Formula; Case; Theory; Remark; Shortest Si–O bond [Å]; Maximum Si–O bond length [Å]; Surface–adsorbate Si–O bond length [Å]
α-cristobalite SiO₂(101) surface with 4.9 NH₂ groups per nm²; "surface Si atom (bonded to 3 O, and to O of the adsorbate; 1.6 Å below the adsorbate-free surface's top heavy atom) beside reacted CO (turned into CH2NO (with NH2 from the slab, on Si)), adsorbed at an areal density of 0.61/nm²"; r2SCAN+rVV10; "one of several forms of this termination; the surface is metastable, as it has a lower form; other products may be lower"; 1.60; 1.61; 1.65